a shorted capacitor of polar (Pca21) Hf0.5Zr0.5O2 (001) between Ti-ended TiB2(0001) electrodes, 8 cation planes thick, ordered alloy, AlB2-type TiB2 strained to fit the film, abrupt single-domain model, polarization counted from cubic fluorite by LDA on r2SCAN+rVV10 geometries (remark: the same calculation in r2SCAN+rVV10 missed its lab check; a band edge is near the Fermi level in r2SCAN+rVV10, so carriers may spill into the film; electrons in the film probably pin an interface's barrier; includes any change in the interface's bonding) => electron barrier change ΔΦ_n upon polarization switching (away from the electrode minus toward it) 0.53 eV